Computed values

free-standing (111) slab of monoclinic (P21/c) HfO2 with 5 cation layers, 2 O replaced by NH on each surface per 49 Å² cell | r²SCAN on r²SCAN+rVV10 geometries (remark: not checked against measurements; sensitive to the arrangement of H) | magnitude of the difference between its faces' vacuum levels 0.00 eV
unsupported (110) nanosheet of 10 cation layers taken from cubic rock-salt MgO (Fm-3m), double-sided adsorption, 7 H2O per side per (2×2) cell of 50 Å² | r²SCAN on r²SCAN+rVV10 geometries (remark: not checked against measurements; some molecules are loosely bound and turn easily; sensitive to the arrangement of H) | magnitude of the difference between its faces' vacuum levels 0.01 eV
free-standing (001) slab of tetragonal (P42/nmc) ZrO2 with 6 cation layers, 1 adsorbed NH3 per face per 26 Å² surface unit cell, indices based on a 3.6 × 3.6 × 5.2 Å unit cell | r²SCAN on r²SCAN+rVV10 geometries (remark: not checked against measurements; the film left that phase as it relaxed, and what it became depends on the search; sensitive to the arrangement of H) | magnitude of the difference between its faces' vacuum levels 0.04 eV
a free-standing (112) film of 8 cation layers cut from tetragonal (P42/nmc) Hf0.5Zr0.5O2, indexed on a 3.6 × 3.6 × 5.2 Å cell, Hf and Zr in alternate planes, with 3 HCl taken up on each face per 37 Å² cell | r²SCAN on r²SCAN+rVV10 geometries (remark: not checked against measurements; it may have no barrier to the lower form; sensitive to the arrangement of H; only metastable) | magnitude of the difference between its faces' vacuum levels 0.02 eV
unsupported (11-20) nanosheet of 10 cation layers taken from the wurtzite polymorph of AlN (P6_3mc), H2O uptake: 1 per 27 Å² per face | r²SCAN on r²SCAN+rVV10 geometries (remark: not checked against measurements; sensitive to the arrangement of H) | magnitude of the difference between its faces' vacuum levels 0.00 eV
freestanding anatase (I41/amd) TiO2 (112) slab with 6 cation layers, NH3 uptake: 1 per 29 Å² per face | r²SCAN+rVV10 (remark: not checked against measurements; sensitive to the arrangement of H) | magnitude of the difference between its faces' vacuum levels 0.01 eV | change in ionisation energy from the bare film (from the bulk band edge, mean of both faces) -1.90 eV
unsupported (0001) slab of corundum-type α-Al2O3 (space group R-3c) containing 8 cation layers, 1 adsorbed HCl per face per 20 Å² surface unit cell, indices based on a 4.8 × 4.8 × 13.0 Å unit cell | LDA on r²SCAN+rVV10 geometries (remark: not checked against measurements; sensitive to the arrangement of H) | magnitude of the difference between its faces' vacuum levels 0.00 eV
a free-standing (11-20) film of 10 cation layers cut from wurtzite (P63mc) ZnO, with 1 HCl taken up on each face per 29 Å² cell | r²SCAN+rVV10 (remark: not checked against measurements; sensitive to the arrangement of H) | magnitude of the difference between its faces' vacuum levels 0.00 eV | change in ionisation energy from the bare film (from the bulk band edge, mean of both faces) 0.91 eV